DFT results

Ta3Ni4 (I4/mmm), +1% uniaxial strain along [100] by TM => average DOS within approximately ±0.2 eV of the Fermi level 0.505 states/eV per atom
Ba-Fe-Cu-Ga compound Ba2FeCu3Ga10 (Cm), external pressure of 7.5 GPa by r²SCAN => atomic volume 17.0 Å³/atom
Sr-Zn-Ga compound SrZn3Ga (I4mm) by LDA => average DOS within approximately ±0.2 eV of the Fermi level 0.457 states/eV per atom
HfBr2Cl (Amm2) by r2SCAN+D3(BJ) => computed minimum direct band gap 0.456 eV
Fe-Ni compound Fe2Ni (P-3m1) by PBEsol => length of lattice vector a 3.961 Å, c 2.416 Å, density ρ 8.617 g/cm^3, avg. NN distance r_NN 2.405 Å, minimum distance from Fe to its nearest neighbors 2.400 Å, maximum distance from Fe to its first-shell neighbors 2.438 Å
MgCdHg2Te4 (R3m) by PBEsol (remark: doubtful: the gap is so narrow that the bands may be inverted) => hole effective mass m_h* harmonically averaged over directions 0.063 m₀
In2Al4Sb3As3 (P3m1) by PET-OMat-S (machine-learned potential) (remark: without LO-TO splitting) => highest phonon wavenumber at q = 0 (without LO–TO splitting) 332 cm^-1
Ti2Pt3S3Se7 (P3m1), at 4 GPa by rev-vdW-DF2 => average DOS within approximately ±0.4 eV of the Fermi level 0.341 states/eV per atom
GeSb4Se7 (P-3m1) by MACE-MPA-0 (machine-learned potential) (remark: doubtful: it includes the strain energy of another functional's geometry) => formation enthalpy -0.25 eV per atom
Cd3Al2O6 (R3m) by r²SCAN => formation enthalpy -1.94 eV per atom
Y-Pt-Ga compound Y4Pt4Ga (C2/m) by PBEsol => average DOS within approximately ±0.2 eV of the Fermi level 0.643 states/eV per atom, modulus of rigidity (Hill average) 28.27 GPa, E_Hill 78.34 GPa, Poisson's ratio (Voigt–Reuss–Hill average) 0.386, longitudinal wave velocity of the polycrystalline aggregate 3.789 km s⁻¹, polycrystalline transverse sound velocity 1.635 km s⁻¹
molybdenum tungsten thallium oxide MoWTl2O8 (Immm) by rMS-RPBEl => average DOS within approximately ±0.4 eV of the Fermi level 0.298 states/eV per atom
Sc4Fe (I4/m) by r²SCAN => atomic volume 21.0 Å³/atom
chromium selenide CrSe (Cmcm) by r²SCAN => computed band-gap energy 0.00 eV
TlAgCdS2 (P2/c) by r²SCAN => average electron effective mass 0.42 m₀
VTeS (P2/m), ↑↓↑↓ spin stacking of (001) planes by LDA (remark: doubtful: it includes the strain energy of another functional's geometry) => energy difference E − E_FM (reference initialized as FM) 0.37 meV per V atom
Sb2S2Se (R3m) by rev-vdW-DF2 => formation enthalpy -0.33 eV per atom
Ge7Si2C (R3m), external pressure of 3 GPa by PET-MAD-S 1.6 (machine-learned potential) => atomic volume 19.2 Å³/atom
Be2Zn2STe3 (Pmm2), external pressure of 2 GPa by LDA => computed minimum direct band gap 1.433 eV
Pt3Ni3Cd2 (Pmmm) by PBEsol => total magnetic moment per atom 0.23 μB/atom
MgO (R3m), on the lattice of ZnO by HSE06 => computed minimum direct band gap 5.281 eV [measured: unstrained MgO (rock-salt, Fm-3m): band gap 7.8 eV (approximate)]
Ta2Ir5Mn (Amm2) by r²SCAN => formation enthalpy -0.65 eV per atom
Hg3Zn3S4Se2 (P3m1), -1.5% uniaxial strain along [11-20] by HSE06 => atomic volume 23.9 Å³/atom
niobium telluride Nb5Te4 (I4/m), +3% uniaxial strain parallel to [001] by MS-B86bl (remark: doubtful: the average over energy may be far from the value at the Fermi level itself, and can even change the other way) => average DOS within approximately ±0.2 eV of the Fermi level 0.619 states/eV per atom